1. MgGa$_2$TeO$_6$ (space group C2/c): r2SCAN shifted to the HSE06 gap direct absorption onset at α = 1 μm⁻¹ 4.30 eV, calculated absorption onset relative to the band gap 0.03 eV, direct absorption onset at α = 10 μm⁻¹ 4.58 eV, absorption coefficient at 589 nm from direct transitions 0.00 per μm, ideal solar cell efficiency for a 0.5 μm thick absorber with direct absorption only 0.0 %
2. CaCrF$_5$ (space group C2/c): r2SCAN+U elastic constant C$_{44}$ 38.7 GPa, elastic constant C$_{55}$ 64.1 GPa, elastic constant C$_{66}$ 18.9 GPa, elastic constant C$_{15}$ 61.7 GPa, elastic constant C$_{25}$ -19.3 GPa, elastic constant C$_{35}$ -27.3 GPa